DFT results

Formula; Space group; System; Functional; Theoretical band gap [eV]; measured
NbWTi₂O₈; Immm; -; revPBE; 0.00; -
InGa₂Al₃P₂N₄; Cm; -; HSE06 hybrid DFT; 0.68; -
antimony orthophosphate; P2₁/m; two-dimensional structure, 2 layers; PBEsol+D3(BJ); 3.95; -
Al2O3; Pbcn; (010) surface, 9.6 Å film; DFT (PBEsol); 2.54; bulk Al2O3 (phase not stated): band gap = 8.86 eV
L12 Fe₃Ni; Pm3̄m; (111) surface, 8.3 Å film; DFT (PBEsol); 0.00; -
coccinite (mercury diiodide); -; two-dimensional structure, 2 layers; HSE06@PBE; 2.43; bulk HgI2 (P42/nmc): band gap = 2.13 eV (300 K)
zircon-type thorium orthogermanate; -; (100) surface, 10.9 Å film; r2SCAN meta-GGA; 4.37; -
Ba2CaPbO; P4/mmm; -; PW91; 0.00; -
Pd₁₂Zr₂GeSi₃; P6̄; -; DFT (PBE); 0.00; -
tetragonal silver gallium disulfide; -; -; rSCAN; 1.25; band gap = 2.73 eV (chalcopyrite, 300 K)
Ga3AlAs4; R3m; (11-20) surface, 6.0 Å film; DFT (PBEsol); 0.16; Ga0.75Al0.25As (alloy, F-43m): band gap = 1.81 eV (film, 300 K, direct, reflectivity)
InGaNAs; R3m; (112̄0) surface, 7.4 Å film; PW91; 0.60; -